Calculated properties

| Formula | Space group | Case | Method | Remark | Result |
|---|---|---|---|---|---|
| orthorhombic NbMo<sub>3</sub>Se<sub>8</sub> | Pmm2, orthorhombic | -1.5% [001] uniaxial strain | GFN1-xTB (tight binding) | doubtful: it relaxed to a cell whose proportions differ from the given one's by over 8% | density of states N(E) averaged over approximately E<sub>F</sub> ± 0.4 eV 0.319 states/eV per atom; energy relative to the unstrained structure 1.644 meV atom⁻¹; longitudinal stress in uniaxial tension (+) or compression (−) -1.861 GPa |
| cubic BaFeO<sub>3</sub> | Pm-3m, cubic | ferromagnetic (110) planes stacked antiferromagnetically | DFT-PBEsol | - | density of states N(E) averaged over approximately E<sub>F</sub> ± 0.4 eV 0.285 states/eV per atom; highest spin moment of any atom 2.742 Bohr magnetons; total energy with respect to the ferromagnetically initialised solution 128.3 meV per Fe atom |
| V2WC3 | P-62c | on the lattice of V2WN3 | DFT-PBEsol | - | density of states N(E) averaged over approximately E<sub>F</sub> ± 0.4 eV 0.705 states/eV per atom |
| Ni7Si4 | P-6m2 | +1% biaxial strain in the (0001) plane, other dimensions held | DFT-r2SCAN | - | density of states N(E) averaged over approximately E<sub>F</sub> ± 0.4 eV 0.473 states/eV per atom |
| NbWTi2O8 (niobium tungsten titanium oxide) | Immm, #71 | uniaxial [100] strain of +4.5% | WC | - | density of states N(E) averaged over approximately E<sub>F</sub> ± 0.4 eV 0.627 states/eV per atom |
| orthorhombic SbVTe<sub>4</sub> | Pmn2<sub>1</sub>, orthorhombic | -2% biaxial strain parallel to (001) | PBE+D3(BJ) | - | density of states N(E) averaged over approximately E<sub>F</sub> ± 0.4 eV 0.696 states/eV per atom |
| BaHfNi4Al6 | P6/mmm | -1.2% biaxial strain in the (0001) plane | DFT-PBE | - | density of states N(E) averaged over approximately E<sub>F</sub> ± 0.4 eV 0.570 states/eV per atom |
| CoNiGeSi | Pmm2 | -1.5% uniaxial strain along [100] | DFT-PBEsol | - | density of states N(E) averaged over approximately E<sub>F</sub> ± 0.4 eV 0.434 states/eV per atom; spin polarisation near the Fermi level -21.40 %; highest spin moment of any atom 0.486 Bohr magnetons; energy relative to the unstrained structure 0.677 meV atom⁻¹; longitudinal stress in uniaxial tension (+) or compression (−) -1.168 GPa |
| trigonal ordered Ta<sub>0.25</sub>Nb<sub>0.75</sub>Co<sub>2</sub> | P3m1, trigonal | ferromagnetic | vdW-DF | - | density of states N(E) averaged over approximately E<sub>F</sub> ± 0.4 eV 1.460 states/eV per atom; spin polarisation near the Fermi level -4.44 %; highest spin moment of any atom 0.365 Bohr magnetons |
| orthorhombic ordered W<sub>0.5</sub>Mo<sub>0.5</sub>PI | Pmc2<sub>1</sub>, orthorhombic | -1% [001] uniaxial strain | r2SCAN+D3(BJ) | - | density of states N(E) averaged over approximately E<sub>F</sub> ± 0.4 eV 0.546 states/eV per atom; energy relative to the unstrained structure 1.103 meV atom⁻¹; longitudinal stress in uniaxial tension (+) or compression (−) -1.185 GPa |
| trigonal VPtS<sub>2</sub>Se<sub>2</sub> | P3m1, trigonal | - | DFT-PBE | - | density of states N(E) averaged over approximately E<sub>F</sub> ± 0.4 eV 0.449 states/eV per atom; spin polarisation near the Fermi level 65.82 %; highest spin moment of any atom 1.207 Bohr magnetons |
| trigonal ZrTa<sub>3</sub>Nb<sub>4</sub>N<sub>8</sub> | P3m1, trigonal | -0.5% biaxial strain parallel to (0001) | DFT-PBE | - | density of states N(E) averaged over approximately E<sub>F</sub> ± 0.4 eV 0.234 states/eV per atom; energy relative to the unstrained structure 1.293 meV atom⁻¹; average in-plane normal stress (+ tensile, − compressive) -3.576 GPa |